- CHC(O)O* dissociation to CC(O)O* + H* at the (100) surface of rhodium: rev-vdW-DF2 C-H distance in the transition state (breaking bond) 1.40 Å, magnitude of the transition state's imaginary frequency (rigid slab) 309 cm-1, net Bader charge on the adsorbate in the transition state -0.79 e, zero-point correction to the forward barrier -0.16 eV